- orthorhombic Pt₂Pd₃ (Immm): MACE-MPA-0 (machine-learned potential) cell volume per atom 15.4 Å3/atom
- ZrSSe, 2D slab, two layers, turned 180°, Se over Zr: PBE+D3(BJ) a 3.692 Å, average nearest-neighbor distance 2.598 Å, thickness d from the bottommost to the topmost atom 9.034 Å, center-to-center interlayer distance 5.987 Å